* C5H13NO (P212121, #19): r2SCAN+rVV10 distance to the next valence band 0.00 eV
* MgAl2Te2Se2 (C2, #5): r2SCAN+rVV10 distance to the next valence band 0.23 eV
* CaZrTeO6 (P312, #149): r²SCAN distance to the next valence band 0.00 eV
* Cs2SrP2O6 (R-3m, #166): r²SCAN distance to the next valence band 0.59 eV
* Y4GaSbS9 (Aea2): r²SCAN distance to the next valence band 0.00 eV
* K3AlAs2 (P-1): r2SCAN+rVV10 distance to the next valence band 0.04 eV
* BiZnO2F (P21/m, #11): r2SCAN+rVV10 distance to the next valence band 0.00 eV
* Sr4N2BrCl (P2/m, #10): r²SCAN distance to the next valence band 0.00 eV